Calculated properties

Pb4SnTe5 [I4/mmm], (100)-oriented surface, 9.1 Å film | r²SCAN+rVV10 | calculated smallest direct gap 0.860 eV [measured: Pb0.8Sn0.2Te (alloy, Fm-3m): band gap = 0.21 eV (300 K, p-type, electrolyte contact, near-surface region, capacitance-voltage extrapolation)]
YScO3 [Imma], Hf substituting for Y, 1 in 6 | DFT-HSE06 | calculated widest gap near the Fermi level 4.703 eV | calculated gap between filled and empty levels 0.000 eV [measured: YScO3 (amorphous): band gap = 6.0 eV (film)]
MnFe3Se4 [P-42m], P at the Se position, 1 in 16 | DFT-PBEsol | substitution energy 0.20 eV
Ca2Ir4CuGe3 [C222], Al at the Ge position (4-fold site), 1 in 9 | DFT-r2SCAN | lattice constant a 5.873 Å | lattice constant b 5.873 Å | lattice constant c 10.24 Å | mean distance from the doped site to its 4 nearest neighbours 2.518 Å | change in volume per atom -0.013 %
Ba3SrSb4O14 [Amm2] | AM05 (remark: doubtful: it includes the strain energy of another functional's geometry) | energy of mixing from Sr2Sb2O7 and Ba2Sb2O7 in the Cmcm structure 1.021 meV/atom
Mo3VTeSSe6 [Pm] | rev-vdW-DF2 | volume 20.7 Å³ per atom
La5Pb2O12 [C2/m] | DFT-r2SCAN | calculated band gap 0.00 eV
2H-carborundum [P6_3mc], Se at the C position, 1 in 36 | r²SCAN+D3(BJ)-ATM (remark: doubtful: the moment doesn't fit the electron count, so bands are partly filled on this k-mesh) | net spin moment of the cell 1.111 μB | largest spin moment on one atom 0.034 μB
CsCNSe [Pnma], (100) surface, 8.1 Å film | DFT-PBEsol | ionization potential 5.34 eV
Hg2SnGeP4 [I-4] | MACE-MPA-0+D3(BJ) (machine-learned potential) | energy of formation 0.05 eV per atom
PrAgSb2 [P4/nmm], (101)-oriented surface, 8.0 Å film | DFT-PBEsol | surface energy 0.94 J/m²
Pt5Ni [P-62m] | PET-OMat-S (machine-learned potential) | volume 15.0 Å³ per atom